r2SCAN+rVV10 predicts that the reaction Ru(chd)(CO)3 → Ru(chd)(CO)2* + CO* (Ru(chd)(CO)3 = tricarbonyl(1,3-cyclohexadiene)ruthenium) at a full inhibitor layer of ethanol (bound by EtOH → C2H5O* + ½ H2; 6.7 per nm²), less one molecule per cell, on pristine (100) surface of TiN (1.78 nm² of surface per supercell) (remark: not checked against measurements) has a reaction energy with the products still adsorbed, referenced to the separated reactants of 0.59 eV.

transition-state theory on optB88-vdW//r2SCAN+rVV10 gives the reaction O-H* + HfCl4 → O-HfCl3* + HCl at a full inhibitor layer of FC6H4NH2 (bound by FC6H4NH2 + OH* → C6H5NF* + H2O; 3.3 per nm²) on amorphous HfO2 with 6.7 OH per nm² (1.19 nm² cell, gas at 10 Pa) (remark: not checked against measurements; from a constrained structure, not a true saddle; one patch of a glass that a learned potential made; the top may be a constrained point on the way into the layer; with estimated vibrations) a log10 of the site-normalised net rate (s⁻¹) at 150 °C, parallel reactions not considered of 3.9, a log10 of the site-normalised net rate (s⁻¹) at 250 °C, parallel reactions not considered of 3.2 and a log10 of the site-normalised net rate (s⁻¹) at 350 °C, parallel reactions not considered of 2.6.

transition-state theory on HSE06-D3(BJ)//r2SCAN+rVV10 gives the reaction Mo(NMe2)3* + H2 → MoH(NMe2)2* + HNMe2 on methylated amorphous SiO2 (a model of SiOCH), with 2.8 Si-CH3 and 1.4 OH per nm², carrying the product of O-H* + Mo(NMe2)4 → O-Mo(NMe2)3* + HNMe2 (1.45 nm² cell, gas at 10 Pa) (remark: not checked against measurements; a structure isn't fully relaxed; one patch of a glass that a learned potential made; the reference surface isn't in its lowest form; the reference surface relaxed to a lower form; the slab may have a lower form) a log kb (base 10, backward reaction, s⁻¹) at 250 °C of 3.0, an activation energy from the local Arrhenius slope for gaseous product desorption at 250 °C of 0.66 eV and a 250 °C desorption rate constant of the gaseous product, as log10(k/s⁻¹) of 10.9.

r2SCAN+rVV10 predicts that the reaction Hf(NMe2)4 → C8H23HfN4* + H* (by C-H scission; Hf(NMe2)4 = tetrakis(dimethylamido)hafnium) at a full inhibitor layer of butylsilane (bound by SiH3(nBu) → SiC4H11* + ½ H2; 4.7 per nm²) on clean W(110) surface (1.48 nm² of surface per supercell) (remark: not checked against measurements; a product has no bond to the surface, and might desorb) has a reaction energy with the products still adsorbed, referenced to the separated reactants of 1.12 eV.